Simulation summary

At the DFT (r2SCAN) level, MnCoP$_{2}$ (Pmc2$_{1}$) shows a V/N of 11.7 Å3/atom.
At the r2SCAN+rVV10 level, NpPd$_{2}$Sb (P6$_{3}$/mmc) shows a theoretical density of 11.44 g/cm³, a formation energy with respect to competing phases of 48 meV/atom, an atomization energy per atom of 4.88 eV atom⁻¹ and an electronic density of states at the Fermi level N(E$_{F}$) of 0.50 per eV per atom.
At the DFT (r2SCAN) level, CuIrO$_{2}$ (R$\bar{3}$m) shows a net magnetic moment μ of 0.00 μ_B/atom.
At the r2SCAN+rVV10 level, CdBr$_{2}$Cl$_{3}$ (P1) (spin polarisation off) shows a calculated VBM–CBM gap of 1.69 eV.
According to DFT (r2SCAN), CdCr$_{2}$Te$_{2}$ (P$\bar{4}$m2) has a B$_{0}$ of 40 GPa.
At the DFT (r2SCAN) level, InAlSn (Pm) shows a net magnetic moment μ of 0.00 μ_B/atom.
According to DFT (r2SCAN), the (111) face of In$_{2}$Ti$_{2}$O$_{7}$ (C2/m) has an IP of 7.09 eV.
According to DFT (r2SCAN), TaPd$_{2}$Ge$_{3}$ (I4/mmm) has a ΔH$_{f}$ of -0.15 eV atom⁻¹.
According to r2SCAN+U, Ti6VTc3O20 (I41md) has an energetic preference for ferromagnetism over the lowest-lying alternative ordering of -47 meV per magnetic atom.
According to hybrid DFT (HSE06), Li$_{4}$RhBeH$_{4}$ (P4mm) has a calculated VBM–CBM gap of 0.00 eV.
At the DFT (r2SCAN) level, BaO (I4/m) shows a V/N of 31.6 Å3/atom.
According to r2SCAN+U, MnFe$_{3}$In$_{4}$O$_{12}$ (P6$_{3}$/mmc) has a B$_{0}$ of 186 GPa.
At the r2SCAN+U level, NiCr$_{3}$O$_{6}$ (I4$_{1}$/amd) (remark: the magnetic order is undecided) shows a maximum local magnetic moment of 2.31 Bohr magnetons, a magnetisation μ$_{0M}$ of 0.65 T, a magnitude of the spin polarisation of the Fermi-level density of states of 100 % and an energetic preference for ferromagnetism over the lowest-lying alternative ordering of -34 meV per magnetic atom.
According to DFT (PBEsol), VMo3N4 (P63mc) has a net magnetic moment μ of 0.00 μ_B/atom.
According to DFT (r2SCAN), InSi (P-43n) has a net magnetic moment μ of 0.00 μ_B/atom.
According to r2SCAN+rVV10, ZrTaV$_{2}$Se$_{6}$ (P$\bar{3}$c1) has a V/N of 20.8 Å3/atom.